{"formula": "Cs2RbI3", "sg": "Immm", "case": "(100) surface, 8.0 Å film", "xc": "HSE06 hybrid DFT", "calculated direct gap Eg,dir [eV]": 4.098}
{"formula": "In3Au6Sb2", "sg": "P2_1/c, No. 14", "xc": "r2SCAN meta-GGA", "a-axis lattice constant [Å]": 6.626, "unit-cell parameter b [Å]": 7.630, "c lattice constant [Å]": 9.720, "D_calc [g/cc]": 11.96, "nearest-neighbor distance averaged over all atoms [Å]": 2.753, "conventional unit-cell parameter β [deg]": 90.14}
{"formula": "TaTi2Hf3N6", "sg": "C2/m, No. 12", "xc": "DFT (PBEsol)", "remark": "without LO-TO splitting", "highest-frequency Γ mode without LO–TO splitting [1/cm]": 587}
{"formula": "Cs2AsTe3", "sg": "P2_1/c, No. 14", "case": "neutral arsenic vacancy defect (VAs), supercell of 24 atoms", "xc": "GW (G0W0@r2SCAN)", "calculated highest occupied to lowest unoccupied eigenvalue gap [eV]": 1.095}